{"compound": "FrZnAs", "space_group": "P63/mmc", "method": "optPBE-vdW", "theoretical electronic gap between occupied and empty levels [eV]": 0.000}